DFT-PBEsol predicts that CdSnPSb in R3m (pressurized to 4 GPa) has a lattice constant a of 4.267 Å, a c lattice constant of 21.24 Å, a density of 5.710 g cm⁻³, a ⟨d_NN⟩ of 2.561 Å, a shortest P–neighbor distance in the first coordination shell of 2.486 Å and a maximum first-shell P–neighbour separation r_max of 2.606 Å.
PBE+D3(BJ) predicts that ordered SnS1.5Se0.5 in Cm (pressurized to 1.5 GPa) has a theoretical band gap E_g of 0.6 eV.
MACE-MPA-0 (machine-learned potential) predicts that SnGePb3 in Cm (remark: without LO-TO splitting) has a maximum zone-center phonon frequency (no LO-TO splitting) of 152 cm^-1.
HSE06@PBE gives a sheet of In6TeSSe4 a theoretical smallest valence-to-conduction band gap at the same k-point of 2.171 eV.
HSE06@PBE gives wurtzite GaN in P63mc (+1.5% biaxial strain in the (0001) plane) a theoretical band gap E_g of 3.0 eV. In the lab, unstrained GaN (hexagonal, P63mc) shows a band gap of 3.5 eV (0 K).
WC gives CrMoN2 in P-3m1 (under biaxial strain of -2.25% in the (11-20) plane) (remark: doubtful) an average DOS within approximately ±0.2 eV of the Fermi level of 0.666 states/eV per atom and a Fermi-surface average of v_F of 4.345 10⁵ m/s.
SevenNet-l3i5 (machine-learned potential) gives Ba2RuTiO6 in P4/mmm a ΔH_f of -2.4 eV/atom.
DFT-PBE gives R-phase bismuth ferrite (ε_[11-20] = +1%, uniaxial) (remark: not the ground state) a mean ε_trans of -0.344 %.